## spinel Fe2GeO4
hybrid DFT (HSE06) results
spin-alignment-induced bandgap narrowing in HSE06: 0.39 eV
HSE06 band gap in the ferromagnetic state: 1.77 eV

## rhombohedral MnSnF6 in No. 148
hybrid DFT (HSE06) results
spin-alignment-induced bandgap narrowing in HSE06: 0.15 eV
HSE06 band gap in the ferromagnetic state: 3.93 eV

## orthorhombic BaMnF4 in No. 36
hybrid DFT (HSE06) results
spin-alignment-induced bandgap narrowing in HSE06: 0.86 eV
HSE06 band gap in the ferromagnetic state: 4.40 eV

## K2NaNiF6 in I4/mmm
hybrid DFT (HSE06) results
spin-alignment-induced bandgap narrowing in HSE06: 0.14 eV
HSE06 band gap in the ferromagnetic state: 3.05 eV